Computed values

HSE06 hybrid DFT gives Pt2Au3 (space group R-3m, rhombohedral) (under biaxial strain of -2% in the (0001) plane) a density of states within about 0.2 eV of the Fermi energy of 0.335 states/eV per atom, a total energy per atom referenced to zero strain of 14.71 meV per atom and an average in-plane stress (tensile positive) of -7.133 GPa.
BLYP gives MoAgNi2 (space group Pmm2, orthorhombic) a density of states within about 0.2 eV of the Fermi energy of 1.091 states/eV per atom and an average v_F of 2.523 10⁵ m/s.
HSE06 hybrid DFT predicts that B3N2As (space group P3m1) (at 8 GPa) has a density of states within about 0.2 eV of the Fermi energy of 0.060 states/eV per atom.
HISS predicts that Lu2In2S (space group R-3m, rhombohedral) has a density of states within about 0.2 eV of the Fermi energy of 0.430 states/eV per atom.
DFT-LDA predicts that Ba2As (space group I4/mmm, tetragonal) (under biaxial strain of -1.5% in the (100) plane) has a density of states within about 0.2 eV of the Fermi energy of 0.621 states/eV per atom.
DFT (PBEsol) gives B27 titanium monosilicide a density of states within about 0.2 eV of the Fermi energy of 0.298 states/eV per atom.
DFT-LDA gives Cd3Ag3Al2 (space group P-62m, hexagonal) a density of states within about 0.2 eV of the Fermi energy of 0.296 states/eV per atom.
DFT-LDA gives Cu2In (space group Cmcm, orthorhombic) a density of states within about 0.2 eV of the Fermi energy of 0.268 states/eV per atom.
vdW-DF3-opt1 predicts that La3N2 (space group R-3m, rhombohedral) (constrained to the Y3N2 lattice) has a density of states within about 0.2 eV of the Fermi energy of 0.378 states/eV per atom.
HSE06 hybrid DFT predicts that Y2Cu2Te (space group P-6m2) has a density of states within about 0.2 eV of the Fermi energy of 0.494 states/eV per atom.
DFT (PBEsol) gives TaMoAu2 (space group Pmmm, orthorhombic) (constrained to the TaMoIr2 lattice) a density of states within about 0.2 eV of the Fermi energy of 0.912 states/eV per atom, an average v_F of 3.756 10⁵ m/s, an unscreened plasma energy averaged over polarisation directions of 5.947 eV and an orientation-averaged ρλ product of 7.121 10⁻¹⁶ Ω m².
r2SCAN meta-GGA gives BaSrAg (space group I4mm, tetragonal) a density of states within about 0.2 eV of the Fermi energy of 1.014 states/eV per atom, an unscreened plasma energy averaged over polarisation directions of 3.475 eV, an in-plane Drude plasma frequency of 3.461 eV, a ħω_p,c of 3.504 eV, an orientation-averaged ρλ product of 18.66 10⁻¹⁶ Ω m² and an in-plane ρλ product of 17.56 10⁻¹⁶ Ω m².
DFT-LDA predicts that MoNbAl2 (space group P4/mmm, tetragonal) has a density of states within about 0.2 eV of the Fermi energy of 0.662 states/eV per atom and an average v_F of 5.231 10⁵ m/s.
HSE06 hybrid DFT predicts that WRh (space group Pmma, orthorhombic) (under biaxial strain of +2.4% in the (010) plane) has a density of states within about 0.2 eV of the Fermi energy of 0.621 states/eV per atom, an average v_F of 5.893 10⁵ m/s, a total energy per atom referenced to zero strain of 34.21 meV per atom and an average in-plane stress (tensile positive) of 14.92 GPa.
HSE06 hybrid DFT gives CdZnGe (space group Cmcm) (remark: doubtful: it relaxed to a cell whose proportions differ from the given one's by over 8%) a density of states within about 0.2 eV of the Fermi energy of 0.220 states/eV per atom.
TM gives TiNbAl6 (space group C2/m, monoclinic) a density of states within about 0.2 eV of the Fermi energy of 0.330 states/eV per atom.